Simulation summary

| compound | symmetry | system | theory | remark | magnetic moment per atom [μ_B/atom] |
|---|---|---|---|---|---|
| MnCuZn6 | P4/mmm | - | DFT-LDA | - | 0.36 |
| Lu2Mn3NiSn4 | C222, no. 21 | in the Lu2Mn3NiGe4 lattice | r²SCAN | doubtful: a control may not isolate what it is meant to, or may not be quite as described | 0.71 |